With PBEsol, we obtain for the (001) surface of Y2RhAl4Ge2 [I4/mmm] (9.8 Å film) a computed band gap of 0.00 eV.
With r2SCAN, we obtain for the (11-20) surface of HgBiAs [R3m] (8.0 Å film) a computed band gap of 0.76 eV.
Calculations on the PtNiO$_{2}$ (11-20) surface [R-3m] (4.3 Å film) with PET-OMat-S (machine-learned potential) (remark: not the ground state) yield a surface formation energy of 1.13 J m-2.
With PET-OMat-S (machine-learned potential), we obtain for CaSnF$_{6}$ [Fm-3m] an average volume per atom of 19.4 Å^3/atom.
With PET-OMat-S (machine-learned potential), we obtain for FeCoNi$_{6}$B$_{4}$ [Amm2] a polycrystalline shear wave velocity of 3.503 km/s and a Debye temperature (elastic) of 567.1 K.
With r2SCAN, we obtain for the (100) surface of Ba6Mg2In [Fmmm] (12.1 Å film) a surface formation energy of 0.38 J m-2.
With TM, we obtain for substitutional aluminum on the iron site in PdFeCl$_{4}$ [I-4] (1 in 4) an energy of substitution of -2.32 eV.
Calculations on the Sc$_{4}$SbTe$_{3}$ (100) surface [I4/mmm] (11.6 Å film) with HSE06 yield a WF of 3.38 eV.